Calculated properties

r2SCAN ΔSCF on r2SCAN+rVV10 geometries predicts that an O atom (in C3H7AlO; bonded to C and Al) of the adsorbed product of the step O-H* + O-AlMe(OiPr)* → (O)2Al(OiPr)* + CH4 (earlier: AlMe2(OiPr) monomer binds at O-H and loses Me as CH4) on amorphous Ta2O5 with 4.7 OH per nm² (coverage 0.79 per nm²) (remark: its lab check passed, but had no case like this; one small patch, and a learned potential made the glass; the surface is metastable, as it has a lower form; the product may have lower forms) has a core-level O 1s binding energy (from the vacuum level of the adsorbate-free surface, calibrated to one measured line) of 536.10 eV, a core-level O 1s binding-energy shift (relative to the substrate's own line) of 0.87 eV, an initial-state part of the O 1s shift (relative to the substrate's own line) of -0.67 eV and a final-state (screening) part of the O 1s shift (relative to the substrate's own line) of 1.54 eV. r2SCAN+rVV10 gives non-polar orthorhombic (Pbcn) Hf0.5Zr0.5O2 with Sc on 6.25% of the cation sites and H on 3.12% of the anion sites (stress-free, one quasi-random Hf15Zr15Sc2O62H2 cell) a volume per cation site of 36.51 Å³. ωB97X-D3(BJ) gives the saddle point for the gas-phase TaClI₄ + HCl → TaCl₂I₃ + HI protonolysis reaction (singlet path) a Ta-I distance (breaking bond) of 2.92 Å, a Ta-I Mayer bond order (breaking bond) of 0.61, a H-Cl distance (breaking bond) of 1.63 Å, a H-Cl Mayer bond order (breaking bond) of 0.35, a Ta-Cl distance (forming bond) of 2.54 Å and a Ta-Cl Mayer bond order (forming bond) of 0.67. harmonic transition-state theory on optB88-vdW//rev-vdW-DF2 gives the reaction IrCp(CO)2* → Ir(cyclo[CCHCHCHCH])(CO)2* + H* on Ir(211) (remark: the same calculation in rev-vdW-DF2 missed its lab check on barriers; an adsorbate's ring lies on the surface, and has nearly left its metal; it probably has a faster way to split) a log10 of the backward rate constant in s⁻¹ (300 °C, per site at unit coverages) of 1.7. G0W0@ωB97X-D3(BJ)//ωB97X-D3(BJ) gives gaseous SnCl3Br (name: bromotrichlorotin) (remark: not checked against measurements) a binding energy of occupied level 2 (counted from the highest, with levels of like energy grouped) of 12.4 eV, a binding energy of occupied level 3 (counted from the highest, with levels of like energy grouped) of 12.8 eV, a binding energy of occupied level 4 (counted from the highest, with levels of like energy grouped) of 14.0 eV, a binding energy of occupied level 5 (counted from the highest, with levels of like energy grouped) of 14.3 eV, a binding energy of occupied level 6 (counted from the highest, with levels of like energy grouped) of 17.5 eV and a binding energy of occupied level 7 (counted from the highest, with levels of like energy grouped) of 24.9 eV. r2SCAN+rVV10 with HSE06 band edges predicts that a Ge atom occupying a Cd lattice site (Ge_Cd) in Mg₃CdTe₄ (space group P4̄3m) (an ordered alloy) (remark: spin-orbit coupling matters here, and is left out; the host's gap may be too narrow) has a transition level above valence band (+2/+1) of 0.59 eV, a transition level below conduction band (+2/+1) of 2.16 eV, a transition level above valence band (+1/0) of 1.08 eV and a transition level below conduction band (+1/0) of 1.68 eV. transition-state theory on PBEsol predicts that the Cu monomer on Ta(110) with a quarter of the first-layer atoms replaced by Mn (remark: not checked against measurements; the clean slab's structure differs between functionals; the added element's arrangement is assumed; the prefactor is assumed, and may be tenfold off) has a rate per path of exchange with a surface atom (25 °C) of 0.00050 s⁻¹, a rate per path of exchange with a surface atom (100 °C) of 0.70 s⁻¹, a rate per path of exchange with a surface atom (250 °C) of 2700 s⁻¹ and a rate per path of exchange with a surface atom (400 °C) of 260000 s⁻¹. DFT-r2SCAN gives ZnSe (F-43m) with Al on 6.25% of the Zn sites (1.4×10²¹ cm⁻³) (periodic array of neutral dopants, at the undoped r2SCAN lattice, no spin-orbit coupling) (remark: the same calculation in HSE06 missed its lab check; the sampled k-points may miss some valleys) a rise of the absorption edge (undoped host with as many electrons in jellium) of 1.451 eV, an optical effective mass (undoped host with as many electrons in jellium) of 0.407 m_e and a unscreened plasma energy (undoped host with as many electrons in jellium) of 2.16 eV. r2SCAN+rVV10 gives the reaction 1/2 Br2(g) → Br(surface) on bare Ru(101̄0) following bromine adsorption, 1.1 × 10¹⁴ cm⁻² Br added (0.92 nm² cell) (remark: this method missed its lab check; r2SCAN+rVV10's magnetism here may be an artefact) a mean reaction energy (from zero up to this coverage) of -2.69 eV. PBEsol + Kubo-Greenwood predicts that non-crystalline Ru₃₀Ta₄₅N₂₅ (melt-quenched, atoms at rest) (remark: the same calculation in r2SCAN missed its lab check on glasses; a learned potential made the glass) has a residual resistivity of 189 μΩ cm. RPBE//rev-vdW-DF2 gives Si₂H₆* on Si-terminated tetragonal MoSi₂(112) with F* preadsorbed at 16.9 nm⁻² (1.24 nm² cell) (remark: the same calculation in rev-vdW-DF2 missed its lab check on clean surfaces; the surface itself rearranges; the layer has a lower arrangement that the search missed; may include a further rebuilding of the surface) an adsorption energy (negative if bound) of 0.16 eV and a change in adsorption energy from the clean surface (positive if weaker) of -0.05 eV. r2SCAN+rVV10 gives Mg/Hf co-substituted AlN in the layered hexagonal phase, kept flat, with cation-site fractions of 16.7% and 16.7%, respectively (clamped to the wurtzite phase's (0001) plane at -2% biaxial strain, one quasi-random Al32Mg8Hf8N48 cell) an effective coordination number of N of 3.3 and a mean bond length of N of 1.845 Å. r2SCAN-D4//ωB97X-D3(BJ) gives the gas-phase oxidative addition PtCl2(CO)2 + HBr → PtHBrCl2(CO)2 (remark: the same calculation in ωB97M-V missed its lab check on transition metals' reaction enthalpies) a reaction enthalpy at 298 K of 89.2 kJ/mol. DD-PBE0 on HSE06 geometries predicts that a vanadium atom occupying a Si lattice site paired with a S atom occupying a C lattice site in 4H-silicon carbide (space group P6₃mc) (4H polytype, charge 0, spin 3/2, on the quasi-cubic site of C and the quasi-cubic site of Si, about Cs symmetry, nucleus: V with 4 C at 2.02 to 2.49 Å and 1 S at 2.30 Å, part of the defect and with the most spin) (remark: transition-metal guests' couplings missed their lab check; the orbital term is left out, and may be large) has an isotropic ⁵¹V hyperfine coupling a of -68.2 MHz and an axial ⁵¹V hyperfine coupling b (A∥ = a + 2b) of -7.42 MHz. HSE06 on r2SCAN+rVV10 geometries gives orthorhombic antipolar Hf₀.₇₅Zr₀.₂₅O₂ (space group No. 61, Pbca) containing strontium on 6.25% of its cation sites and charge-balancing oxygen vacancies on 3.12% of its O sites (stress-free, one quasi-random Hf23Zr7Sr2O62 cell) (remark: not checked against measurements) a highest filled level relative to the polar Pca21 phase's (aligned at the anions) of -0.11 eV and a lowest empty level relative to the polar Pca21 phase's (aligned at the anions) of 0.35 eV. ωB97M-V/SMD//B3LYP-D4 predicts that the aqueous cleavage of the In-N bond of InF2(H2O)-NHIn(OH)2(H2O) (a cluster model of InN) by H3PO4 (3 further explicit waters, etchant at 1 mol/L, a path on which the metal first binds the new group) (remark: this method missed its lab check; includes the metal's uptake of water; the metal may hold too few waters; forms with a further bridge, which can be much lower, were left out) has an electronic energy of the reactant complex relative to the separated reactants of -183.8 kJ/mol, an electronic energy of the first transition state relative to the separated reactants (In-O forms) of -162.9 kJ/mol, an electronic energy of the intermediate relative to the separated reactants (with the bond whole and a new group other than water on the metal) of -194.5 kJ/mol, an electronic energy of the second transition state relative to the separated reactants (In-N breaks and H transfer) of -121.4 kJ/mol and an electronic energy of the product complex relative to the separated reactants of -218.3 kJ/mol.